First-principles data

| Formula | Space group | Functional | Energy of formation [eV/atom] |
|---|---|---|---|
| MgGdPtGe2 | I-4m2 | PET-OMat-S (machine-learned potential) | -0.75 |
| Te8 Ti1 Zr3 | R-3m, no. 166 | rVV10 | -0.77 |